DFT results

OH-terminated amorphous HfO2 (6.7 OH nm⁻²), reaction [C2H3O2]* + Hf(NO3)4 → NO3* + [C2H3O2]Hf(NO3)3* at a full inhibitor layer of acetic acid (bound by AcOH + OH* → C2H3O2* + H2O; 6.7 per nm²), less one molecule per cell,, 1.19 nm² cell, gas at 10 Pa / transition-state theory on optB88-vdW//r²SCAN+rVV10 (remark: not checked against measurements; from a constrained structure, not a true saddle; one patch of a glass that a learned potential made; with estimated vibrations) / log10[k(250 °C)/s⁻¹] for the adsorbed precursor state reacting -3.4
TiN(111), with a full layer of O in the places of the next N, and H on one O in three, carrying the product of Ru(chd)(CO)3 → Ru(chd)(CO)2* + CO, reaction Ru(chd)(CO)2* + H2 → Ru(chd)(CO)(H2)* + CO, 0.93 nm² cell, gas at 10 Pa / transition-state theory on optB88-vdW//r²SCAN+rVV10 (remark: not checked against measurements; the ligand could probably leave far faster unaided; the saddle may be that of another motion; with estimated vibrations) / log10 of the site-normalised net rate (s⁻¹) at 150 °C, parallel reactions not considered -16.3 / log10 of the site-normalised net rate (s⁻¹) at 250 °C, parallel reactions not considered -12.7 / log10 of the site-normalised net rate (s⁻¹) at 350 °C, parallel reactions not considered -10.2 / log10 of the site-normalised net rate (s⁻¹) at 450 °C, parallel reactions not considered -8.4
bare W(110), reaction [C4H9S]* + SiH3(NSi2H6) → NSi2H6* + [C4H9S]SiH3 at a full inhibitor layer of butanethiol (bound by BuSH → C4H9S* + ½ H2; 6.1 per nm²), less one molecule per cell,, 1.48 nm² cell, gas at 10 Pa / transition-state theory on optB88-vdW//r²SCAN+rVV10 (remark: not checked against measurements; from a constrained structure, not a true saddle; the reference layer relaxed to a lower form; the top may be a constrained point on the way into the layer; with estimated vibrations) / log10[k(250 °C)/s⁻¹] for the adsorbed precursor state reacting 0.7
model SiOCH: methylated a-SiO2, 2.8 Si-CH3 nm⁻², 1.4 OH nm⁻², reaction O-H* + Ir(MeCp)(chd) → O-Ir(chd)* + MeCpH (Ir(MeCp)(chd) = (1,3-cyclohexadiene)(methylcyclopentadienyl)iridium) at a full inhibitor layer of (dimethylamino)trimethylsilane (bound by SiMe3(NMe2) + H* → SiC3H9* + C2H7N; 0.7 per nm²), 1.45 nm² cell / r²SCAN+rVV10 (remark: one patch of a glass that a learned potential made; the slab may have a lower form) / partial charge of the reacting O atom at the transition state from Bader analysis -1.42 e / partial charge of the reacting H atom at the transition state from Bader analysis 0.45 e / partial charge of the reacting Ir atom at the transition state from Bader analysis 0.66 e / partial charge of the reacting C atom at the transition state from Bader analysis -0.20 e